Calculated properties

a-InGaZnO<sub>4</sub> at a low density of 5.53 g/cm³, metal with a share of the trapped electrons at interstitial H (charge -1; with two electrons trapped on metals); HSE06 on r2SCAN geometries (remark: such values missed their lab check; a learned potential made the glass; most sites may ionize in a larger cell; some sites include a lasting rearrangement of the glass; most sites are probably less stable than at charge +1); size of the quadrupole coupling C_Q of ⁶⁷Zn (mean over 8 sites where that is Zn): 25.5 MHz; size of the quadrupole coupling C_Q of ⁶⁷Zn (lowest of 8 sites where that is Zn): 18.4 MHz; size of the quadrupole coupling C_Q of ⁶⁷Zn (highest of 8 sites where that is Zn): 32.4 MHz; scatter (1σ) of the size of the quadrupole coupling C_Q of ⁶⁷Zn (over 8 sites where that is Zn): 5.5 MHz
In-Ga-Zn oxide (amorphous, 5:1:3 metal atomic ratio), metal atom (of those within 4 Å) whose 1s level changes most at an O vacancy (charge +2); r2SCAN (remark: such values missed their lab check; a learned potential made the glass; most sites include a lasting rearrangement of the glass); size of the quadrupole coupling C_Q of ⁶⁷Zn (mean over 6 sites where that is Zn): 45.5 MHz; size of the quadrupole coupling C_Q of ⁶⁷Zn (lowest of 6 sites where that is Zn): 18.3 MHz; size of the quadrupole coupling C_Q of ⁶⁷Zn (highest of 6 sites where that is Zn): 56.2 MHz; scatter (1σ) of the size of the quadrupole coupling C_Q of ⁶⁷Zn (over 6 sites where that is Zn): 13.9 MHz
In-Ga-Zn oxide (amorphous, 2:1:2 metal atomic ratio), nearest metal to an H on metal at interstitial H (charge -1); HSE06 on r2SCAN geometries (remark: such values missed their lab check; a learned potential made the glass; some sites include a lasting rearrangement of the glass; most sites probably have a lower form); size of the quadrupole coupling C_Q of ⁶⁷Zn (mean over 9 sites where that is Zn): 20.2 MHz; size of the quadrupole coupling C_Q of ⁶⁷Zn (lowest of 9 sites where that is Zn): 9.6 MHz; size of the quadrupole coupling C_Q of ⁶⁷Zn (highest of 9 sites where that is Zn): 39.5 MHz; scatter (1σ) of the size of the quadrupole coupling C_Q of ⁶⁷Zn (over 9 sites where that is Zn): 8.2 MHz
amorphous In-Ga-Zn oxide (In:Ga:Zn = 1:3:2), metal with a share of the trapped electrons at interstitial H (charge -1; with two electrons trapped on metals); LAK on r2SCAN geometries (remark: such values missed their lab check; a learned potential made the glass; some sites include a lasting rearrangement of the glass; most sites are probably less stable than at charge +1); size of the quadrupole coupling C_Q of ⁶⁷Zn (mean over 4 sites where that is Zn): 23.9 MHz; size of the quadrupole coupling C_Q of ⁶⁷Zn (lowest of 4 sites where that is Zn): 17.7 MHz; size of the quadrupole coupling C_Q of ⁶⁷Zn (highest of 4 sites where that is Zn): 35.9 MHz; scatter (1σ) of the size of the quadrupole coupling C_Q of ⁶⁷Zn (over 4 sites where that is Zn): 8.4 MHz; size of the quadrupole coupling C_Q of ⁷¹Ga (mean over 15 sites where that is Ga): 22.3 MHz; size of the quadrupole coupling C_Q of ⁷¹Ga (lowest of 15 sites where that is Ga): 12.6 MHz
non-crystalline In-Zn oxide of metal composition In:Zn = 1:2, metal with a share of the trapped electrons at interstitial H (charge -1; with two electrons trapped on metals); LAK on r2SCAN geometries (remark: such values missed their lab check; a learned potential made the glass; most sites may ionize in a larger cell; most sites are probably less stable than at charge +1); size of the quadrupole coupling C_Q of ⁶⁷Zn (mean over 4 sites where that is Zn): 18.5 MHz; size of the quadrupole coupling C_Q of ⁶⁷Zn (lowest of 4 sites where that is Zn): 15.6 MHz; size of the quadrupole coupling C_Q of ⁶⁷Zn (highest of 4 sites where that is Zn): 23.5 MHz; scatter (1σ) of the size of the quadrupole coupling C_Q of ⁶⁷Zn (over 4 sites where that is Zn): 3.6 MHz
In-Ga-Zn oxide (amorphous, 5:1:6 metal atomic ratio), nearest metal to an H on metal at an O vacancy holding one H (charge -1; with two electrons trapped on metals); HSE06 on r2SCAN geometries (remark: such values missed their lab check; a learned potential made the glass; most sites may ionize in a larger cell; some sites include a lasting rearrangement of the glass; most sites are probably less stable than at charge +1); size of the quadrupole coupling C_Q of ⁶⁷Zn (mean over 4 sites where that is Zn): 19.4 MHz; size of the quadrupole coupling C_Q of ⁶⁷Zn (lowest of 4 sites where that is Zn): 12.5 MHz; size of the quadrupole coupling C_Q of ⁶⁷Zn (highest of 4 sites where that is Zn): 24.9 MHz; scatter (1σ) of the size of the quadrupole coupling C_Q of ⁶⁷Zn (over 4 sites where that is Zn): 5.1 MHz
non-crystalline In-Zn oxide of metal composition In:Zn = 1:1, metal atom (of those within 4 Å) whose 1s level changes most at interstitial H (charge +1); r2SCAN (remark: such values missed their lab check; a learned potential made the glass; some sites aren't minima in HSE06; some sites include a lasting rearrangement of the glass); size of the quadrupole coupling C_Q of ⁶⁷Zn (mean over 7 sites where that is Zn): 28.5 MHz; size of the quadrupole coupling C_Q of ⁶⁷Zn (lowest of 7 sites where that is Zn): 13.9 MHz; size of the quadrupole coupling C_Q of ⁶⁷Zn (highest of 7 sites where that is Zn): 51.9 MHz; scatter (1σ) of the size of the quadrupole coupling C_Q of ⁶⁷Zn (over 7 sites where that is Zn): 12.9 MHz
In-Ga-Zn oxide (amorphous, 3:1:2 metal atomic ratio), metal atom (of those within 4 Å) whose 1s level changes most at an O vacancy (charge +2); HSE06 on r2SCAN geometries (remark: such values missed their lab check; a learned potential made the glass; some sites include a lasting rearrangement of the glass); size of the quadrupole coupling C_Q of ⁶⁷Zn (mean over 9 sites where that is Zn): 40.0 MHz; size of the quadrupole coupling C_Q of ⁶⁷Zn (lowest of 9 sites where that is Zn): 19.4 MHz; size of the quadrupole coupling C_Q of ⁶⁷Zn (highest of 9 sites where that is Zn): 55.0 MHz; scatter (1σ) of the size of the quadrupole coupling C_Q of ⁶⁷Zn (over 9 sites where that is Zn): 13.1 MHz; size of the quadrupole coupling C_Q of ⁶⁷Zn (mean over the 5 sites where it's bonded to 3 O): 49.4 MHz; size of the quadrupole coupling C_Q of ⁶⁷Zn (mean over the 4 sites where it's bonded to 4 O): 28.2 MHz
non-crystalline Ga-Zn oxide of metal composition Ga:Zn = 1:2, metal with a share of the trapped electrons at an O vacancy holding one H (charge -1; with two electrons trapped on metals); HSE06 on r2SCAN geometries (remark: such values missed their lab check; a learned potential made the glass; some sites may ionize in a larger cell; some sites include a lasting rearrangement of the glass; most sites are probably less stable than at charge +1); size of the quadrupole coupling C_Q of ⁶⁷Zn (mean over 6 sites where that is Zn): 24.2 MHz; size of the quadrupole coupling C_Q of ⁶⁷Zn (lowest of 6 sites where that is Zn): 14.0 MHz; size of the quadrupole coupling C_Q of ⁶⁷Zn (highest of 6 sites where that is Zn): 44.8 MHz; scatter (1σ) of the size of the quadrupole coupling C_Q of ⁶⁷Zn (over 6 sites where that is Zn): 10.9 MHz
amorphous In-Ga-Zn oxide (In:Ga:Zn = 1:1:4), nearest metal to an H on metal at an O vacancy holding one H (charge -1; with two electrons trapped on metals); HSE06 on r2SCAN geometries (remark: such values missed their lab check; a learned potential made the glass; most sites may ionize in a larger cell; some sites include a lasting rearrangement of the glass; most sites are probably less stable than at charge +1); size of the quadrupole coupling C_Q of ⁶⁷Zn (mean over 8 sites where that is Zn): 17.9 MHz; size of the quadrupole coupling C_Q of ⁶⁷Zn (lowest of 8 sites where that is Zn): 7.0 MHz; size of the quadrupole coupling C_Q of ⁶⁷Zn (highest of 8 sites where that is Zn): 33.7 MHz; scatter (1σ) of the size of the quadrupole coupling C_Q of ⁶⁷Zn (over 8 sites where that is Zn): 8.2 MHz; size of the quadrupole coupling C_Q of ⁷¹Ga (mean over 4 sites where that is Ga): 16.2 MHz; size of the quadrupole coupling C_Q of ⁷¹Ga (lowest of 4 sites where that is Ga): 13.0 MHz
non-crystalline Ga-Zn oxide of metal composition Ga:Zn = 1:5, metal with a share of the trapped electrons at interstitial H (charge -1; with two electrons trapped on metals); r2SCAN (remark: such values missed their lab check; a learned potential made the glass; some sites may ionize in a larger cell; most sites include a lasting rearrangement of the glass; most sites are probably less stable than at charge +1); size of the quadrupole coupling C_Q of ⁶⁷Zn (mean over 12 sites where that is Zn): 26.8 MHz; size of the quadrupole coupling C_Q of ⁶⁷Zn (lowest of 12 sites where that is Zn): 15.4 MHz; size of the quadrupole coupling C_Q of ⁶⁷Zn (highest of 12 sites where that is Zn): 39.7 MHz; scatter (1σ) of the size of the quadrupole coupling C_Q of ⁶⁷Zn (over 12 sites where that is Zn): 9.3 MHz; size of the quadrupole coupling C_Q of ⁶⁷Zn (mean over the 3 sites where it's bonded to 2 O): 39.2 MHz; size of the quadrupole coupling C_Q of ⁶⁷Zn (mean over the 9 sites where it's bonded to 3 O): 22.7 MHz
amorphous In-Ga-Zn oxide (In:Ga:Zn = 2:1:3), metal atom (of those within 4 Å) whose 1s level changes most at an O vacancy (charge +2); HSE06 on r2SCAN geometries (remark: such values missed their lab check; a learned potential made the glass; some sites include a lasting rearrangement of the glass); size of the quadrupole coupling C_Q of ⁶⁷Zn (mean over 4 sites where that is Zn): 35.8 MHz; size of the quadrupole coupling C_Q of ⁶⁷Zn (lowest of 4 sites where that is Zn): 17.6 MHz; size of the quadrupole coupling C_Q of ⁶⁷Zn (highest of 4 sites where that is Zn): 56.2 MHz; scatter (1σ) of the size of the quadrupole coupling C_Q of ⁶⁷Zn (over 4 sites where that is Zn): 15.8 MHz
In-Ga-Zn oxide (amorphous, 2:1:1 metal atomic ratio), nearest metal to an H on metal at interstitial H (charge -1); LAK on r2SCAN geometries (remark: such values missed their lab check; a learned potential made the glass; some sites include a lasting rearrangement of the glass; most sites probably have a lower form); size of the quadrupole coupling C_Q of ⁶⁷Zn (mean over 10 sites where that is Zn): 20.1 MHz; size of the quadrupole coupling C_Q of ⁶⁷Zn (lowest of 10 sites where that is Zn): 9.1 MHz; size of the quadrupole coupling C_Q of ⁶⁷Zn (highest of 10 sites where that is Zn): 31.5 MHz; scatter (1σ) of the size of the quadrupole coupling C_Q of ⁶⁷Zn (over 10 sites where that is Zn): 7.8 MHz; size of the quadrupole coupling C_Q of ⁷¹Ga (mean over 7 sites where that is Ga): 16.2 MHz; size of the quadrupole coupling C_Q of ⁷¹Ga (lowest of 7 sites where that is Ga): 2.8 MHz
amorphous In-Ga-Zn oxide (In:Ga:Zn = 1:1:2), metal atom (of those within 4 Å) whose 1s level changes most at interstitial H (charge +1); LAK on r2SCAN geometries (remark: such values missed their lab check; a learned potential made the glass; some sites include a lasting rearrangement of the glass); size of the quadrupole coupling C_Q of ⁶⁷Zn (mean over 12 sites where that is Zn): 22.5 MHz; size of the quadrupole coupling C_Q of ⁶⁷Zn (lowest of 12 sites where that is Zn): 13.0 MHz; size of the quadrupole coupling C_Q of ⁶⁷Zn (highest of 12 sites where that is Zn): 50.8 MHz; scatter (1σ) of the size of the quadrupole coupling C_Q of ⁶⁷Zn (over 12 sites where that is Zn): 10.5 MHz
non-crystalline In-Zn oxide of metal composition In:Zn = 1:3, metal atom (of those within 4 Å) whose 1s level changes most at interstitial H (charge +1); LAK on r2SCAN geometries (remark: such values missed their lab check; a learned potential made the glass; some sites include a lasting rearrangement of the glass); size of the quadrupole coupling C_Q of ⁶⁷Zn (mean over 15 sites where that is Zn): 25.2 MHz; size of the quadrupole coupling C_Q of ⁶⁷Zn (lowest of 15 sites where that is Zn): 7.8 MHz; size of the quadrupole coupling C_Q of ⁶⁷Zn (highest of 15 sites where that is Zn): 42.9 MHz; scatter (1σ) of the size of the quadrupole coupling C_Q of ⁶⁷Zn (over 15 sites where that is Zn): 11.1 MHz
non-crystalline In-Zn oxide of metal composition In:Zn = 1:5, nearest metal to an H on metal at an O vacancy holding one H (charge +1); HSE06 on r2SCAN geometries (remark: such values missed their lab check; a learned potential made the glass; some sites include a lasting rearrangement of the glass); size of the quadrupole coupling C_Q of ⁶⁷Zn (mean over 5 sites where that is Zn): 15.7 MHz; size of the quadrupole coupling C_Q of ⁶⁷Zn (lowest of 5 sites where that is Zn): 10.9 MHz; size of the quadrupole coupling C_Q of ⁶⁷Zn (highest of 5 sites where that is Zn): 19.7 MHz; scatter (1σ) of the size of the quadrupole coupling C_Q of ⁶⁷Zn (over 5 sites where that is Zn): 3.4 MHz